Calculated properties

diplatinum silicide (Pt2Si) (I4/mmm), under uniaxial tension along [001], all other stress components relaxed / DFT-r2SCAN (remark: past the first instability in r2SCAN) / shortest Pt-Pt distance (among the unstrained crystal's neighbours, at the highest stress) 2.6 Å / longest Pt-Pt distance (among the unstrained crystal's neighbours, at the highest stress) 4.17 Å / shortest Pt-Si distance (among the unstrained crystal's neighbours, at the highest stress) 2.78 Å / longest Pt-Si distance (among the unstrained crystal's neighbours, at the highest stress) 2.78 Å